{"compound": "HfNi8", "space_group": "I4/mmm", "system": "(110) surface, 10.7 Å film", "method": "r2SCAN meta-GGA", "net magnetic moment μ [Bohr magnetons per atom]": 0.4}
{"compound": "TlFeS2", "space_group": "C2/m", "system": "(100) surface plane, 5.0 Å film", "method": "r2SCAN meta-GGA", "net magnetic moment μ [Bohr magnetons per atom]": 0.8}
{"compound": "Fe6SiSn2", "space_group": "P-62m", "method": "DFT (PBEsol)", "net magnetic moment μ [Bohr magnetons per atom]": 1.4}
{"compound": "PrAsTe", "space_group": "Pnma", "method": "HSE06 hybrid DFT", "net magnetic moment μ [Bohr magnetons per atom]": 0.7}
{"compound": "NiFe", "system": "slab model of the (110) surface, about 10 Å thick ({110} on the underlying cubic axes)", "method": "HSE06 hybrid DFT", "net magnetic moment μ [Bohr magnetons per atom]": 2.0}
{"compound": "BaFeRhAs2", "space_group": "I-4m2", "system": "(100) surface plane, 7.9 Å film", "method": "r2SCAN+rVV10", "net magnetic moment μ [Bohr magnetons per atom]": 0.4}
{"compound": "RhNiCu2", "space_group": "C2/m", "system": "(010) surface plane, 3.8 Å film", "method": "r2SCAN meta-GGA", "net magnetic moment μ [Bohr magnetons per atom]": 0.4}
{"compound": "LiCe2O3H", "space_group": "Immm", "method": "DFT (PBEsol)", "net magnetic moment μ [Bohr magnetons per atom]": 0.2}
{"compound": "CoNiCu3", "space_group": "R3m", "system": "(11-20) surface plane, 3.7 Å film", "method": "HISS", "net magnetic moment μ [Bohr magnetons per atom]": 0.6}
{"compound": "RhCoZnSn", "space_group": "F-43m", "system": "(110) surface plane, 6.4 Å film", "method": "r2SCAN meta-GGA", "remark": "doubtful", "net magnetic moment μ [Bohr magnetons per atom]": 0.4}
{"compound": "Ba2SrMnO6", "space_group": "Fm-3m", "method": "HSE06 hybrid DFT", "net magnetic moment μ [Bohr magnetons per atom]": 0.1}
{"compound": "Fe4NiAl3", "space_group": "Cmmm", "method": "MS-PBEl", "remark": "doubtful", "net magnetic moment μ [Bohr magnetons per atom]": 0.0}
{"compound": "MnCo2Ga3", "space_group": "P4/mmm", "system": "(110) surface plane, 5.9 Å film", "method": "r2SCAN meta-GGA", "remark": "doubtful", "net magnetic moment μ [Bohr magnetons per atom]": 0.8}
{"compound": "MnFeS3", "space_group": "P2_1/m", "method": "DFT (PBEsol)", "net magnetic moment μ [Bohr magnetons per atom]": 0.7}
{"compound": "OsRuFe2P4", "space_group": "Pm", "method": "DFT (PBEsol)", "net magnetic moment μ [Bohr magnetons per atom]": 0.0}
{"compound": "Co2AlSi", "system": "slab model of the (110) surface, about 8 Å thick (on the ordered crystal's own axes), with Zn for the outermost Al", "method": "r2SCAN meta-GGA", "net magnetic moment μ [Bohr magnetons per atom]": 0.3}
{"compound": "VRh8", "system": "slab model of the (100) surface, about 8 Å thick ({110} on the underlying cubic axes), with Co for the outermost Rh", "method": "DFT-LDA", "remark": "doubtful", "net magnetic moment μ [Bohr magnetons per atom]": 0.7}
{"compound": "Ni10Au2In3Co", "space_group": "Pmmm", "method": "DFT (PBEsol)", "net magnetic moment μ [Bohr magnetons per atom]": 0.3}
{"compound": "diiron silicide", "space_group": "P-62m", "system": "(10-10) surface plane, 22.2 Å film", "method": "DFT (PBEsol)", "net magnetic moment μ [Bohr magnetons per atom]": 1.3}
{"compound": "HMnCl3", "space_group": "P-1", "system": "two-dimensional crystal, 2 layers", "method": "SOGGA", "remark": "not the ground state", "net magnetic moment μ [Bohr magnetons per atom]": 1.0}
{"compound": "CoNiCu2", "space_group": "P-6m2", "method": "HISS", "remark": "doubtful: the cells may be in different spin or electronic states, so their differences needn't come from the stated change", "net magnetic moment μ [Bohr magnetons per atom]": 0.6}
{"compound": "Fe9Se7S", "space_group": "F-43m", "method": "DFT (PBEsol)", "remark": "doubtful", "net magnetic moment μ [Bohr magnetons per atom]": 0.7}
{"compound": "CoNi3Cu2", "space_group": "P4mm", "system": "(110) surface, 7.0 Å film", "method": "DFT (PBEsol)", "net magnetic moment μ [Bohr magnetons per atom]": 0.6}
{"compound": "Mn2Rh3Si", "space_group": "Cmmm", "system": "(010) surface, 18.9 Å film", "method": "DFT (PBEsol)", "net magnetic moment μ [Bohr magnetons per atom]": 1.5}